DFT results

According to r2SCAN+rVV10//rev-vdW-DF2, the reaction MoOCl* → MoO* + Cl* on Mo(321) (remark: this method puts whole depositions too far uphill) has a ΔE_rxn (species adsorbed separately) of -0.52 eV.
According to optB88-vdW//rev-vdW-DF2, decomposition of adsorbed (CH₃)₂NNH₂ to adsorbed N(CH₃)₂ and adsorbed NH₂ on Rh(111) with 6.0 preadsorbed N atoms per nm² (in-plane cell area 1.01 nm²) (remark: not checked against measurements; the layer has a lower arrangement that the search missed) has a ΔE_rxn (species adsorbed separately) of -0.34 eV.
At the HSE06-D3(BJ)//r2SCAN+rVV10 level, the reaction [C4H10O2Si]H* + RuO4 → [C4H10O2Si]ORuO2(OH)* at a full inhibitor layer of butyltrihydroxysilane (bound by Si(nBu)(OH)3 + H* → SiC4H11O2* + H2O; 2.8 per nm²), less one molecule per cell, on non-crystalline SiO₂ with 4.1 surface OH groups per square nanometer (A = 1.45 nm² per cell) (remark: not checked against measurements; one patch of a glass that a learned potential made; the slab has a lower form) shows an energy of the adsorbed products relative to the separated reactants of -2.24 eV.
According to RPBE//r2SCAN+rVV10, the reaction O-H* + MoCp2H2 → O-MoH(C5H5)2* + H2 (MoCp2H2 = bis(cyclopentadienyl)dihydridomolybdenum) on O-covered TiN(111) (1 ML O in the sites the next N layer would occupy), 1/3 of the O carrying H (A = 0.93 nm² per cell) (remark: not checked against measurements) has a ΔE_rxn (separated reactants → separated products) of 2.07 eV.